Computed values

hydroxylated hexagonal La2O3(0001) with 10.0 × 10¹⁴ OH per cm², band of the bend of OH bonded to three La (mixed with the bend of OH bonded to Hf and two La; the 3rd highest in wavenumber of 3 such; 6 modes per cell) at the reacting site after the step O-H* + HfCl4 → O-HfCl3* + HCl, 1.2 nm² per periodic cell by rev-vdW-DF2 (remark: such values missed their lab check in r2SCAN+rVV10; one of several forms of this termination; the product may have lower forms; less sure, as it couples to atoms that were held) -> intensity-weighted band center in the harmonic approximation 497 cm^-1
otherwise H-terminated Si(001)-2×1, band of the rock of GeH3 bonded to Ge (mixed with the rock of GeH3 bonded to Si; 2 modes per cell) at the reacting site after the step Ge2H6(g) → GeH3* + GeH3* (at the two atoms of one dimer (bare Si and bare Ge)), 2.4 nm² per periodic cell by rev-vdW-DF2 (remark: the product may have lower forms) -> intensity-weighted band center in the harmonic approximation 438 cm^-1
GaN(10-10) fully covered with Ga–NH2 and N–H groups (one adsorbate per top-layer Ga or N), band of the Ga-N stretch of NH bonded to Ga and Si (mixed with the Si-N stretch of NH bonded to Ga and Si; one mode per cell) at the reacting site after the step N-H* + SiMe3(NMe2) → N-SiMe3* + HNMe2, 1.0 nm² per periodic cell by DFT-PBEsol (remark: another conformer than in r2SCAN+rVV10; the product may have lower forms) -> ω_harm 479 cm^-1
wurtzite AlN (P63mc), interstitial N next to interstitial N, charge +1, C1 symmetry, local vibrational mode: the 2nd highest of 3, shared by the defect's N and N by HSE06 at r2SCAN's lattice -> harmonic vibrational wavenumber 1309 cm^-1